formula & symmetry & method & result \\
\hline
LiHf₂Mn₃P₃ & Amm2 & GGA-PBEsol & mass density 8.70 g/cm³; electronic DOS g(EF) 0.62 per eV per atom \\
Sr₂GeO₃Se & Cmc2₁ & r²SCAN+rVV10 & mass density 4.69 g/cm³; crystal binding energy relative to isolated atoms 5.11 eV/atom \\
Na2RuVO6 & P1 & r²SCAN+U & mass density 4.55 g/cm³; energy above the lowest-energy combination of other phases 76 meV per atom \\
ThN₂Br₂ & Immm & rev-vdW-DF2 & mass density 5.58 g/cm³; energy above the lowest-energy combination of other phases 377 meV per atom \\